Calculated properties

TM run on ThSi2-type uranium disilicide finished: ΔH_f = -0.43 eV atom⁻¹ [lab value: formation enthalpy -129.7 kJ/mol (tetragonal, 298 K)]
mBEEF run on HfTaAl (space group P63/mmc) finished: ΔH_f = -0.25 eV atom⁻¹
DFT (r2SCAN) run on AuScO2 (space group R-3m, rhombohedral) finished: ΔH_f = -2.44 eV atom⁻¹
vdW-DF-C09 run on Y3Pd3Zn2Cd (space group Amm2, orthorhombic) (remark: doubtful: it includes the strain energy of another functional's geometry) finished: ΔH_f = -0.78 eV atom⁻¹
hybrid DFT (HSE06) run on C4H14F2CoN2O6 (space group P2_1/c, monoclinic) finished: ΔH_f = -0.90 eV atom⁻¹
DFT-PBEsol run on AgSn5Sb4 (space group I4/mmm, tetragonal) finished: ΔH_f = 0.02 eV atom⁻¹
hybrid DFT (HSE06) run on Mg4Zn3CdS8 (space group C2, monoclinic) finished: ΔH_f = -1.21 eV atom⁻¹
HSE06+D3(BJ) run on C12Cl8N4Se2 (space group C2/m, monoclinic) finished: ΔH_f = 0.31 eV atom⁻¹
SevenNet-0 (machine-learned potential) run on Ba3Bi2P4 (space group C2/c, monoclinic) (remark: doubtful: it relaxed to a cell whose proportions differ from the given one's by over 8%) finished: ΔH_f = -0.69 eV atom⁻¹
MS2 run on V6AgAu (space group Pm-3) (remark: doubtful: it includes the strain energy of another functional's geometry) finished: ΔH_f = 0.08 eV atom⁻¹
SCAN run on Ru3NiAl4 (space group Cmmm, orthorhombic) (remark: doubtful: it includes the strain energy of another functional's geometry) finished: ΔH_f = -0.89 eV atom⁻¹
r2SCAN+rVV10 run on Ba2MnTeO6 (space group P4/mmm) finished: ΔH_f = -2.32 eV atom⁻¹
DFT-PBEsol run on Y3Pt4As4 (space group Immm, orthorhombic) finished: ΔH_f = -1.00 eV atom⁻¹
RPA@r2SCAN run on MgZnGaAl2 (space group I4mm, tetragonal) finished: ΔH_f = -0.05 eV atom⁻¹
MS0 run on ZrOI2 (space group R3m) (remark: doubtful: it includes the strain energy of another functional's geometry) finished: ΔH_f = -1.87 eV atom⁻¹
DFT (LDA) run on K2MgCl2I2 (space group I4/mmm, tetragonal) finished: ΔH_f = -1.89 eV atom⁻¹
DFT-PBEsol run on HfMoSi (space group Pnma) finished: ΔH_f = -0.75 eV atom⁻¹
rVV10 run on W3VS6Se2 (space group P3m1, trigonal) finished: ΔH_f = -0.82 eV atom⁻¹
DFT-PBEsol run on CoNi (space group Pm-3m, cubic) finished: ΔH_f = 0.17 eV atom⁻¹
hybrid DFT (HSE06) run on Zn3HgSe4 (space group Fmm2, orthorhombic), Aem2 order finished: ΔH_f = -0.72 eV atom⁻¹
DFT-PBEsol run on Ti3Co3GeSi2 (space group P-6, hexagonal) finished: ΔH_f = -0.80 eV atom⁻¹
r2SCAN+rVV10 run on Sn3MgO4 (space group Amm2) finished: ΔH_f = -1.69 eV atom⁻¹
rev-vdW-DF2 run on Ti5S4Se6 (space group C2/m, monoclinic), C2/m order with 53% unlike pairs finished: ΔH_f = -1.28 eV atom⁻¹
DFT-PBEsol run on alpha-quartz SiO2 (space group P3221) finished: ΔH_f = -2.77 eV atom⁻¹ [lab value: formation enthalpy -910.9 kJ/mol (low quartz (α-quartz), 298 K)]
SOGGA run on SrMg5P4 (space group P-3m1) finished: ΔH_f = -0.75 eV atom⁻¹
DFT (r2SCAN) run on Co2ZnGa (space group I4/mmm, tetragonal) (remark: doubtful: it includes the strain energy of another functional's geometry) finished: ΔH_f = -0.04 eV atom⁻¹
DFT-PBEsol run on Hf2NbNi4Ge4 (space group Immm) finished: ΔH_f = -0.64 eV atom⁻¹
MACE-MPA-0 (machine-learned potential) run on Ta2MoFe (space group Fm-3m, cubic) finished: ΔH_f = -0.18 eV atom⁻¹
DFT (LDA) run on RbCs5As2 (space group P3m1, trigonal) finished: ΔH_f = -0.35 eV atom⁻¹
DFT (LDA) run on C7H6ClN3O4S2 (space group P1, triclinic) (remark: doubtful: it includes the strain energy of another functional's geometry) finished: ΔH_f = -0.47 eV atom⁻¹
DFT (LDA) run on Pb2ZnS3 (space group Immm, orthorhombic) finished: ΔH_f = -0.56 eV atom⁻¹
hybrid DFT (HSE06) run on MgLa2SiS6 (space group R-3, rhombohedral) finished: ΔH_f = -1.60 eV atom⁻¹